Relaxed structures from a DFT study of a Si vacancy near the interface of SiO2 on the polar faces of 4H-SiC (model 3)

They can include metastable forms and reference structures, such as a clean host or a free molecule. Learned potentials proposed many of the starting structures, and made any amorphous part.

A periodic cell (C91H8O62Si118, net moment 2 μB), relaxed in HSE06:
279
Lattice="11.0972 0 0 -0.4268 11.089 0 -0.2774 0.1456 26.3739" pbc="T T T"
C 4.126 4.495 0.62
C 3.288 7.481 0.597
C 8.044 0.785 0.68
C 5.04 1.521 0.714
C 10.143 3.008 0.737
C 7.136 3.756 0.694
C 5.519 9.643 0.689
C 0.052 0.05 0.755
C 1.971 2.178 0.757
C 1.168 5.217 0.757
C 9.31 5.963 0.796
C 6.325 6.706 0.771
C 0.348 8.167 0.801
C 8.527 8.977 0.822
C 2.424 10.407 0.837
Si 3.727 2.748 1.248
Si 9.786 1.259 1.283
Si 6.748 2.02 1.324
Si 0.741 3.493 1.347
Si 8.859 4.237 1.325
Si 5.857 4.979 1.316
Si 2.877 5.739 1.28
Si 5.025 7.936 1.31
Si 4.199 10.88 1.293
Si -0.091 6.45 1.377
Si 8.044 7.2 1.354
Si 2.044 8.654 1.382
Si 10.245 9.441 1.415
Si 7.19 10.178 1.374
Si 1.64 0.539 1.628
C 9.75 1.267 3.205
C 6.748 2.012 3.208
C 3.743 2.755 3.172
C 0.768 3.491 3.236
C 8.874 4.229 3.218
C 5.878 4.975 3.203
C 2.905 5.725 3.188
C 8.038 7.209 3.237
C 5.03 7.934 3.206
C 7.186 10.154 3.245
C 4.189 10.879 3.205
C -0.077 6.452 3.258
C 2.061 8.658 3.267
C 10.199 9.418 3.29
C 1.636 0.535 3.417
Si 8.462 2.501 3.839
Si 5.46 3.249 3.824
Si 2.481 3.994 3.833
Si 7.598 5.468 3.84
Si 4.605 6.209 3.84
Si 6.323 0.289 3.854
Si 3.367 1.04 3.889
Si 0.333 1.784 3.909
Si 10.586 4.728 3.863
Si 1.631 6.936 3.878
Si 9.749 7.687 3.886
Si 6.746 8.423 3.854
Si 3.765 9.16 3.867
Si 0.79 9.877 3.949
Si 8.902 10.642 3.876
C 6.331 0.284 5.746
C 8.468 2.502 5.734
C 5.476 3.248 5.72
C 2.492 3.991 5.733
C 7.609 5.467 5.732
C 4.616 6.206 5.737
C 6.752 8.416 5.746
C 3.36 1.035 5.771
C 0.35 1.775 5.785
C 10.602 4.729 5.755
C 1.64 6.94 5.769
C 9.751 7.683 5.776
C 3.769 9.162 5.76
C 0.79 9.889 5.819
C 8.898 10.633 5.766
Si 1.643 0.54 6.4
Si 9.743 1.27 6.377
Si 6.758 2.014 6.351
Si 3.776 2.764 6.362
Si 0.788 3.503 6.382
Si 8.893 4.235 6.354
Si 5.902 4.975 6.351
Si 2.916 5.71 6.38
Si -0.064 6.451 6.397
Si 8.041 7.189 6.373
Si 5.046 7.926 6.375
Si 2.07 8.659 6.413
Si 10.175 9.402 6.417
Si 7.186 10.136 6.374
Si 4.202 10.883 6.385
C 9.75 1.26 8.246
C 6.764 2.011 8.233
C 3.779 2.763 8.237
C 8.909 4.24 8.231
C 5.912 4.977 8.235
C 1.645 0.537 8.289
C 0.796 3.495 8.268
C 2.917 5.711 8.27
C -0.051 6.456 8.291
C 8.056 7.189 8.257
C 5.049 7.924 8.262
C 2.069 8.662 8.3
C 10.184 9.403 8.308
C 7.192 10.125 8.259
C 4.198 10.88 8.264
Si 7.206 3.745 8.846
Si 8.046 0.766 8.859
Si 5.048 1.525 8.861
Si 2.089 2.264 8.892
Si 10.17 2.984 8.852
Si 4.205 4.482 8.872
Si 1.217 5.214 8.922
Si 9.339 5.962 8.896
Si 6.351 6.705 8.872
Si 3.345 7.431 8.919
Si 8.48 8.902 8.924
Si 5.479 9.649 8.889
Si 2.496 10.386 8.92
Si -0.496 11.135 8.923
Si 0.369 8.175 8.958
C 8.042 0.751 10.729
C 5.048 1.529 10.737
C 10.174 2.962 10.713
C 7.233 3.751 10.717
C 6.369 6.719 10.748
C 2.113 2.266 10.786
C 4.219 4.492 10.751
C 1.218 5.189 10.841
C 9.365 5.964 10.788
C 3.341 7.428 10.818
C 8.496 8.895 10.834
C 5.474 9.65 10.776
C 2.494 10.387 10.819
C -0.496 11.144 10.829
C 0.379 8.177 10.882
Si 6.773 2.014 11.275
Si 0.772 3.431 11.326
Si 5.945 4.988 11.307
Si 1.653 0.554 11.418
Si 9.701 1.27 11.418
Si 3.825 2.792 11.418
Si 8.963 4.229 11.359
Si 2.938 5.689 11.433
Si 5.064 7.917 11.388
Si 7.19 10.126 11.389
Si 4.204 10.902 11.398
Si -0.041 6.435 11.497
Si 8.075 7.152 11.453
Si 2.092 8.672 11.505
Si 10.192 9.427 11.501
O 0.569 3.192 12.943
C 6.772 2 13.082
C 5.97 5.014 13.124
C 9.048 4.233 13.204
C 1.65 0.613 13.298
C 5.071 7.911 13.26
C 7.165 10.105 13.267
C 4.198 10.956 13.291
C 9.631 1.272 13.361
C 3.855 2.955 13.393
C 3.009 5.587 13.353
C 0.004 6.46 13.411
C 8.096 7.115 13.383
C 10.201 9.476 13.434
C 2.129 8.681 13.461
C 3.007 4.13 13.651
Si 6.355 0.347 13.773
Si 0.256 1.793 13.811
Si 4.727 6.157 13.845
Si 3.366 1.161 13.907
Si 8.33 2.646 13.871
Si 5.738 3.329 13.873
Si 7.644 5.264 13.925
Si 6.784 8.348 13.851
Si 9.786 7.719 14.021
Si 3.885 9.196 13.967
Si 0.841 10.006 14.036
Si 8.803 10.644 13.989
Si 1.716 6.9 14.06
Si 10.495 4.903 14.226
C 7.204 3.72 15.108
O 0.587 4.174 15.187
O 6.476 0.543 15.39
O 3.358 1.028 15.538
O 4.835 5.943 15.464
H 9.792 7.846 15.489
O 6.703 8.216 15.475
O 9.623 5.423 15.576
O 4.244 9.177 15.594
O 8.49 10.675 15.632
O 1.679 7.052 15.706
O 0.935 10.378 15.664
Si 0.287 2.718 15.964
H 7.187 3.709 16.192
Si 2.183 0.454 16.489
Si 5.543 8.72 16.487
Si 7.128 11.073 16.451
O 1.272 1.775 16.858
O 10.256 3.304 17.022
Si 10.152 4.949 17.044
Si 4.633 6.026 17.054
Si 1.713 6.537 17.246
O 6.32 9.913 17.269
O 7.914 1.168 17.467
O 0.486 5.545 17.517
O 3.103 5.757 17.46
O 5.114 7.523 17.487
O 5.464 4.869 17.795
O 2.404 10.933 17.822
O 9.146 5.595 18.13
O 1.674 7.671 18.412
Si 7.587 1.68 18.939
O 7.006 3.185 18.971
Si 5.692 4.104 19.193
Si 2.462 10.629 19.404
Si 9.518 6.328 19.532
O 10.409 7.688 19.456
O 4.433 3.176 19.627
O 6.496 0.719 19.664
Si 0.837 8.183 19.714
O 8.971 1.611 19.777
O 3.763 9.698 19.768
O 1.115 9.788 19.787
O 8.104 6.779 20.142
O 2.964 0.974 20.171
O 5.962 5.214 20.335
O 10.335 5.21 20.39
O 5.732 7.861 20.495
Si 3.805 2.223 20.789
Si 6.665 6.582 20.827
Si 4.662 8.998 20.939
O 1.252 7.617 21.188
Si 6.241 0.634 21.27
Si 9.037 1.666 21.382
O 5.009 1.593 21.669
O 5.492 10.191 21.666
O 2.9 3.12 21.772
O 9.442 3.146 21.829
Si 10.304 4.501 21.837
O 10.104 0.627 21.996
O 7.581 1.22 21.965
O 3.664 8.267 21.965
O 2.779 5.761 22.103
Si 2.401 7.328 22.295
O 6.971 6.406 22.414
O 0.663 4.228 22.456
Si 2.266 4.321 22.638
O 9.513 5.514 22.784
O 8.78 9.622 23.279
Si 8.15 6.005 23.438
Si 9.511 11.055 23.452
O 2.018 7.616 23.879
O -0.116 11.059 24.119
O 2.671 4.237 24.218
O 8.639 7.27 24.294
Si 8.075 8.743 24.438
O 9.022 0.813 24.466
O 7.666 4.956 24.533
O 6.471 8.652 24.537
O 5.232 4.062 24.641
O 7.174 2.442 24.675
O 3.98 9.101 24.695
O 5.947 11.123 24.69
O 4.088 6.398 24.768
Si 3.901 4.819 25.124
Si 3.183 7.727 25.059
Si 7.595 0.996 25.202
Si 6.723 3.863 25.221
Si 5.392 9.685 25.209
Si 0.837 0.399 25.575
O 1.383 1.966 25.73
O 8.573 9.407 25.813
O 1.756 10.553 25.803
H 4.771 1.649 25.99
H 9.902 3.175 26.014
H 0.841 5.355 26.034
H 9.065 6.129 26.08
H 6.067 6.852 26.051
H 0.072 8.324 26.078

A periodic cell (C91H8O62Si118, charge -1, net moment 1 μB), relaxed in HSE06:
279
Lattice="11.0972 0 0 -0.4268 11.089 0 -0.2774 0.1456 26.3739" pbc="T T T"
C 4.112 4.494 0.609
C 3.269 7.484 0.59
C 8.028 0.789 0.681
C 5.024 1.526 0.709
C 10.125 3.014 0.738
C 7.128 3.764 0.686
C 5.503 9.646 0.687
C 0.034 0.055 0.758
C 1.951 2.182 0.755
C 1.148 5.221 0.752
C 9.292 5.969 0.797
C 6.307 6.71 0.768
C 0.33 8.174 0.799
C 8.509 8.979 0.82
C 2.408 10.413 0.839
Si 3.708 2.751 1.246
Si 9.768 1.265 1.286
Si 6.733 2.027 1.319
Si 0.722 3.498 1.348
Si 8.843 4.244 1.329
Si 5.841 4.981 1.309
Si 2.861 5.74 1.272
Si 5.006 7.94 1.307
Si 4.183 10.885 1.292
Si -0.11 6.457 1.376
Si 8.024 7.205 1.356
Si 2.026 8.659 1.379
Si 10.225 9.447 1.416
Si 7.172 10.182 1.374
Si 1.622 0.545 1.63
C 9.728 1.277 3.205
C 6.726 2.022 3.204
C 3.72 2.762 3.169
C 0.745 3.5 3.235
C 8.853 4.238 3.219
C 5.855 4.981 3.196
C 2.882 5.732 3.18
C 8.015 7.217 3.235
C 5.006 7.942 3.2
C 7.165 10.163 3.242
C 4.166 10.889 3.202
C -0.1 6.461 3.256
C 2.038 8.668 3.263
C 10.176 9.428 3.288
C 1.613 0.545 3.417
Si 8.438 2.511 3.842
Si 5.434 3.257 3.824
Si 2.457 4.003 3.833
Si 7.574 5.476 3.841
Si 4.582 6.217 3.835
Si 6.3 0.298 3.852
Si 3.343 1.05 3.892
Si 0.31 1.795 3.913
Si 10.564 4.738 3.866
Si 1.609 6.946 3.875
Si 9.725 7.698 3.885
Si 6.722 8.433 3.852
Si 3.741 9.17 3.865
Si 8.878 10.654 3.879
Si 0.766 9.888 3.951
C 6.302 0.295 5.74
C 8.44 2.514 5.734
C 5.443 3.258 5.718
C 2.464 4.003 5.731
C 7.58 5.478 5.731
C 4.588 6.219 5.726
C 6.724 8.43 5.739
C 3.331 1.048 5.772
C 0.323 1.79 5.787
C 10.575 4.742 5.754
C 1.613 6.955 5.762
C 9.722 7.698 5.77
C 3.74 9.176 5.754
C 0.761 9.905 5.818
C 8.87 10.649 5.765
Si 5.869 4.986 6.349
Si 1.613 0.557 6.413
Si 9.716 1.286 6.387
Si 6.726 2.025 6.351
Si 3.743 2.776 6.373
Si 0.761 3.516 6.39
Si 8.866 4.246 6.359
Si 2.889 5.724 6.378
Si -0.093 6.468 6.393
Si 8.01 7.203 6.37
Si 5.018 7.94 6.37
Si 2.041 8.675 6.412
Si 10.146 9.418 6.419
Si 7.158 10.15 6.374
Si 4.172 10.895 6.386
C 6.727 2.022 8.225
C 3.738 2.775 8.247
C 8.877 4.252 8.232
C 5.87 4.989 8.227
C 8.019 7.207 8.247
C 5.018 7.941 8.249
C 1.61 0.56 8.301
C 9.722 1.282 8.254
C 0.768 3.516 8.271
C 2.887 5.73 8.261
C -0.085 6.479 8.276
C 2.036 8.684 8.292
C 10.15 9.423 8.304
C 7.16 10.143 8.254
C 4.163 10.893 8.26
Si 7.163 3.756 8.834
Si 10.995 0.062 8.939
Si 8.014 0.785 8.861
Si 5.01 1.536 8.868
Si 2.046 2.288 8.932
Si 10.152 3.006 8.876
Si 4.161 4.493 8.883
Si 1.183 5.24 8.917
Si 9.305 5.982 8.883
Si 6.313 6.717 8.865
Si 3.313 7.453 8.908
Si 8.447 8.919 8.924
Si 5.447 9.665 8.888
Si 2.46 10.408 8.929
Si 0.334 8.198 8.953
C 8.01 0.773 10.723
C 5.004 1.534 10.737
C 10.155 2.995 10.742
C 7.171 3.76 10.691
C 6.324 6.724 10.735
C -0.108 0.072 10.841
C 2.055 2.298 10.837
C 4.158 4.498 10.763
C 1.182 5.244 10.808
C 9.325 5.988 10.761
C 3.309 7.462 10.792
C 8.458 8.911 10.828
C 5.442 9.664 10.768
C 2.452 10.415 10.822
C 0.34 8.211 10.867
Si 6.729 2.024 11.274
Si 8.894 4.25 11.313
Si 5.884 4.993 11.298
Si 9.672 1.3 11.432
Si 0.749 3.52 11.435
Si 2.886 5.728 11.425
Si 8.03 7.163 11.434
Si 5.028 7.93 11.382
Si 7.156 10.147 11.384
Si 4.166 10.905 11.411
Si 1.606 0.574 11.463
Si 3.778 2.788 11.466
Si -0.08 6.476 11.474
Si 2.054 8.698 11.503
Si 10.153 9.444 11.517
C 6.739 1.998 13.079
C 8.918 4.266 13.128
C 5.88 5.001 13.108
C 5.045 7.904 13.248
C 1.597 0.605 13.34
C 9.602 1.297 13.337
C 0.524 3.476 13.27
C 2.938 5.918 13.275
C 7.137 10.12 13.251
C 4.173 10.898 13.301
C 3.982 2.674 13.361
C -0.065 6.491 13.383
C 8.036 7.117 13.352
C 2.076 8.723 13.444
C 10.153 9.47 13.463
Si 6.317 0.343 13.77
Si 8.304 2.661 13.845
Si 4.661 6.152 13.845
Si 6.75 8.365 13.828
Si 0.224 1.788 13.918
Si 5.688 3.322 13.882
Si 7.555 5.273 13.872
Si 3.321 1.06 13.976
Si 10.521 4.78 13.953
Si 9.719 7.695 14.009
Si 3.854 9.163 13.965
Si 8.774 10.67 13.987
Si 1.632 6.98 14.053
Si 0.803 9.999 14.07
C 7.183 3.736 15.091
O 6.445 0.561 15.384
O 6.71 8.246 15.45
O -0.066 1.71 15.497
O 10.135 4.907 15.549
O 4.84 5.938 15.452
H 9.693 7.683 15.488
O 3.307 0.893 15.596
O 4.23 9.117 15.591
O 8.44 10.652 15.617
O 1.687 7.067 15.696
O 0.994 10.19 15.709
O 1.691 3.616 15.996
H 7.186 3.728 16.174
Si 7.103 11.083 16.439
Si 5.552 8.717 16.478
Si 2.283 0.168 16.627
Si 0.767 2.55 16.645
Si 4.707 6.018 17.049
Si 10.457 4.789 17.136
Si 1.814 6.598 17.244
O 6.293 9.929 17.261
O 1.423 1.269 17.442
O 7.905 1.169 17.459
O 3.199 5.847 17.516
O 5.234 7.498 17.485
O 10.668 3.25 17.567
O 0.603 5.664 17.643
O 5.529 4.837 17.768
O 2.712 10.54 17.796
O 9.291 5.552 18.009
O 1.772 7.766 18.385
Si 7.614 1.648 18.945
O 7.047 3.156 19.003
Si 5.734 4.084 19.175
Si 9.608 6.285 19.427
O 10.489 7.66 19.448
Si 2.581 10.523 19.4
O 4.481 3.159 19.619
O 6.537 0.671 19.682
Si 0.911 8.185 19.693
O 8.998 1.565 19.78
O 1.178 9.79 19.82
O 3.84 9.613 19.897
O 8.168 6.708 20.018
O 3.07 0.921 20.07
O 5.992 5.204 20.312
O 10.373 5.186 20.363
O 5.86 7.852 20.524
Si 3.853 2.171 20.745
Si 6.766 6.541 20.774
Si 4.77 8.935 21.026
O 1.362 7.6 21.158
Si 6.282 0.596 21.286
Si 9.057 1.665 21.378
O 5.033 1.54 21.664
O 2.935 3.05 21.744
O 5.581 10.156 21.739
O 9.443 3.154 21.816
Si 10.352 4.481 21.806
O 10.122 0.636 22.015
O 7.607 1.223 21.979
O 3.8 8.151 22.045
O 2.816 5.702 22.1
Si 2.47 7.276 22.286
O 0.706 4.154 22.413
O 7.1 6.349 22.356
Si 2.305 4.254 22.606
O 9.631 5.504 22.81
O 8.757 9.624 23.28
Si 8.24 5.975 23.422
Si 9.5 11.052 23.458
O 2.027 7.591 23.857
O -0.13 11.036 24.132
O 2.704 4.185 24.196
O 8.655 7.262 24.287
Si 8.067 8.727 24.433
O 9.02 0.813 24.48
O 7.734 4.922 24.511
O 6.462 8.627 24.545
O 5.263 4.104 24.629
O 7.15 2.431 24.679
O 3.969 9.1 24.699
O 5.951 11.106 24.689
O 4.077 6.393 24.771
Si 3.172 7.722 25.05
Si 3.904 4.811 25.11
Si 7.588 0.99 25.203
Si 6.746 3.872 25.209
Si 5.386 9.674 25.208
Si 0.819 0.399 25.579
O 1.359 1.969 25.729
O 8.559 9.398 25.81
O 1.742 10.56 25.806
H 4.755 1.655 25.986
H 9.883 3.182 26.015
H 0.817 5.358 26.029
H 6.049 6.857 26.048
H 9.044 6.134 26.082
H 0.05 8.331 26.077

A periodic cell (C91H8O62Si118, charge -1, net moment 1 μB), relaxed in HSE06:
279
Lattice="11.0972 0 0 -0.4268 11.089 0 -0.2774 0.1456 26.3739" pbc="T T T"
C 4.113 4.496 0.615
C 3.276 7.484 0.595
C 8.033 0.789 0.675
C 5.026 1.522 0.706
C 10.129 3.01 0.731
C 7.123 3.758 0.688
C 1.154 5.218 0.749
C 5.51 9.645 0.685
C 0.04 0.051 0.75
C 1.957 2.179 0.75
C 9.297 5.964 0.788
C 6.312 6.707 0.765
C 0.336 8.168 0.794
C 8.516 8.978 0.813
C 2.411 10.408 0.833
Si 3.712 2.748 1.245
Si 9.774 1.261 1.282
Si 6.733 2.021 1.32
Si 0.727 3.494 1.343
Si 8.846 4.239 1.321
Si 5.842 4.98 1.314
Si 2.862 5.74 1.277
Si 8.031 7.201 1.349
Si 5.013 7.939 1.309
Si 4.186 10.881 1.291
Si -0.105 6.452 1.373
Si 2.03 8.656 1.382
Si 10.233 9.441 1.412
Si 7.179 10.18 1.37
Si 1.627 0.54 1.626
C 9.733 1.266 3.197
C 6.727 2.012 3.2
C 3.723 2.755 3.165
C 0.75 3.492 3.228
C 8.856 4.229 3.21
C 5.858 4.974 3.196
C 2.885 5.727 3.18
C -0.094 6.452 3.25
C 8.021 7.209 3.227
C 5.011 7.935 3.199
C 7.17 10.153 3.235
C 4.169 10.88 3.199
C 2.042 8.66 3.263
C 10.183 9.417 3.282
C 1.618 0.536 3.412
Si 6.304 0.286 3.848
Si 8.442 2.5 3.833
Si 5.436 3.248 3.823
Si 2.462 3.996 3.831
Si 7.578 5.468 3.835
Si 4.584 6.209 3.837
Si 6.728 8.421 3.849
Si 3.347 1.042 3.892
Si 0.316 1.786 3.907
Si 10.568 4.729 3.86
Si 1.612 6.938 3.878
Si 9.731 7.687 3.882
Si 3.745 9.16 3.867
Si 8.884 10.639 3.87
Si 0.772 9.88 3.952
C 6.306 0.276 5.733
C 8.443 2.498 5.72
C 5.444 3.245 5.715
C 2.47 3.994 5.725
C 10.579 4.73 5.745
C 7.582 5.464 5.72
C 4.59 6.206 5.725
C 6.729 8.409 5.734
C 3.336 1.037 5.771
C 0.327 1.778 5.778
C 1.617 6.943 5.764
C 9.729 7.681 5.766
C 3.744 9.16 5.754
C 0.768 9.895 5.82
C 8.875 10.624 5.75
Si 6.728 2.007 6.338
Si 8.868 4.233 6.343
Si 5.871 4.974 6.346
Si 1.618 0.55 6.414
Si 9.718 1.261 6.362
Si 3.743 2.767 6.378
Si 0.768 3.507 6.379
Si 2.892 5.712 6.384
Si -0.087 6.452 6.396
Si 8.019 7.183 6.37
Si 5.023 7.922 6.372
Si 2.045 8.662 6.42
Si 10.153 9.398 6.417
Si 7.163 10.127 6.364
Si 4.176 10.879 6.385
C 9.72 1.24 8.217
C 6.726 1.997 8.206
C 8.878 4.231 8.209
C 5.875 4.973 8.22
C 8.035 7.178 8.249
C 5.026 7.917 8.248
C 7.165 10.108 8.241
C 1.614 0.557 8.305
C 3.733 2.768 8.255
C 0.769 3.508 8.254
C 2.891 5.717 8.266
C -0.076 6.458 8.28
C 2.04 8.669 8.3
C 10.161 9.395 8.302
C 4.166 10.874 8.255
Si 8.011 0.75 8.832
Si 10.15 2.965 8.808
Si 7.164 3.731 8.809
Si 5.004 1.521 8.857
Si 2.034 2.295 8.948
Si 4.168 4.488 8.896
Si 1.191 5.226 8.931
Si 9.323 5.952 8.891
Si 6.327 6.696 8.868
Si 3.32 7.438 8.926
Si 8.459 8.89 8.922
Si 5.451 9.639 8.882
Si 2.46 10.398 8.93
Si 10.575 11.124 8.923
Si 0.344 8.169 8.971
C 10.134 2.913 10.631
C 7.995 0.716 10.688
C 4.986 1.522 10.718
C 7.17 3.717 10.661
C 6.355 6.699 10.738
C 4.178 4.503 10.772
C 1.193 5.224 10.824
C 9.358 5.925 10.783
C 3.317 7.445 10.802
C 8.482 8.868 10.829
C 5.446 9.633 10.759
C 2.448 10.42 10.822
C -0.526 11.121 10.821
C 2.015 2.333 10.883
C 0.357 8.171 10.898
Si 6.721 1.98 11.236
Si 8.902 4.154 11.234
Si 5.916 4.966 11.299
Si 9.653 1.228 11.366
Si 0.615 3.545 11.421
Si 8.072 7.113 11.441
Si 5.042 7.896 11.387
Si 7.162 10.09 11.375
Si 4.175 10.889 11.388
Si 1.598 0.592 11.452
Si 3.78 2.808 11.471
Si 2.901 5.711 11.513
Si -0.038 6.426 11.546
Si 2.076 8.698 11.512
Si 10.178 9.408 11.52
C 6.748 1.925 13.032
C 9.206 3.958 13.024
C 6.041 4.966 13.107
C -0.258 3.604 13.159
C 7.148 10.029 13.247
C 1.568 0.719 13.336
C 9.55 1.134 13.272
C 4.034 2.704 13.342
C 2.969 5.806 13.331
C 5.096 7.859 13.252
C 4.194 10.888 13.271
C 8.156 7.04 13.369
C 0.104 6.489 13.491
C 2.125 8.806 13.458
C 10.205 9.433 13.469
Si 6.34 0.287 13.742
Si 0.036 1.823 13.811
Si 8.323 2.507 13.777
Si 5.765 3.289 13.842
Si 7.814 5.147 13.838
Si 4.69 6.089 13.816
Si 6.801 8.265 13.831
Si 3.372 1.096 13.908
Si 3.914 9.162 13.945
Si 1.814 7.039 14.027
Si 8.777 10.558 13.967
Si 9.831 7.653 14.052
Si 0.822 10.077 14.073
Si 0.102 4.838 14.428
C 7.314 3.627 15.024
O 6.48 0.525 15.357
O -0.199 1.86 15.427
O 4.883 5.911 15.445
O 3.424 0.965 15.535
O 1.176 4.05 15.508
H 9.746 7.737 15.527
O 6.757 8.185 15.46
O 10.008 5.135 15.591
O 4.286 9.139 15.578
O 8.475 10.618 15.608
O 1.793 7.196 15.705
O 0.971 10.408 15.717
H 7.359 3.636 16.108
Si 0.603 2.809 16.448
Si 7.132 11.056 16.416
Si 5.593 8.694 16.459
Si 2.311 0.405 16.553
Si 4.699 6.018 17.023
O 1.607 1.765 17.158
Si 10.348 5.044 17.178
Si 1.851 6.731 17.247
O 6.338 9.902 17.252
O 7.915 1.158 17.433
O 10.676 3.484 17.52
O 3.172 5.847 17.492
O 5.211 7.498 17.479
O 0.565 5.856 17.598
O 5.513 4.837 17.755
O 2.584 10.798 17.823
O 9.22 5.74 18.103
O 1.833 7.855 18.433
Si 7.619 1.655 18.912
O 7.083 3.179 18.965
Si 5.782 4.121 19.163
Si 2.562 10.653 19.421
Si 9.595 6.458 19.519
O 10.506 7.802 19.458
O 6.518 0.724 19.667
O 9.012 1.541 19.735
O 4.524 3.225 19.654
Si 0.937 8.284 19.721
O 3.835 9.728 19.856
O 1.185 9.889 19.853
O 3.05 1.03 20.121
O 8.188 6.903 20.148
O 6.088 5.259 20.267
O 10.381 5.326 20.389
O 5.797 7.896 20.514
Si 3.875 2.259 20.784
Si 6.747 6.626 20.803
Si 4.74 9.021 20.999
O 1.343 7.673 21.182
Si 6.291 0.658 21.277
Si 9.089 1.675 21.333
O 5.052 1.604 21.685
O 9.514 3.169 21.703
O 5.581 10.216 21.716
O 2.953 3.142 21.766
Si 10.348 4.536 21.792
O 7.63 1.279 21.945
O 10.132 0.644 21.998
O 3.756 8.269 22.026
O 2.83 5.782 22.099
Si 2.464 7.351 22.3
O 0.706 4.254 22.407
O 7.023 6.399 22.389
Si 2.303 4.343 22.618
O 9.541 5.47 22.809
O 8.764 9.639 23.269
Si 8.179 5.998 23.435
Si 9.506 11.066 23.447
O 2.033 7.624 23.874
O -0.124 11.05 24.121
O 2.673 4.251 24.207
O 8.661 7.279 24.271
Si 8.075 8.745 24.427
O 9.021 0.827 24.462
O 7.66 4.97 24.535
O 6.47 8.646 24.533
O 5.229 4.07 24.634
O 7.168 2.449 24.669
O 3.979 9.109 24.701
O 5.953 11.122 24.684
O 4.093 6.407 24.774
Si 3.898 4.827 25.124
Si 3.184 7.734 25.066
Si 7.593 1.003 25.2
Si 6.718 3.871 25.218
Si 5.395 9.686 25.209
Si 0.826 0.397 25.575
O 1.37 1.966 25.723
O 8.567 9.408 25.804
O 1.745 10.553 25.799
H 4.755 1.649 25.982
H 9.889 3.175 26.008
H 0.826 5.356 26.025
H 6.052 6.852 26.046
H 9.054 6.129 26.073
H 0.061 8.326 26.072
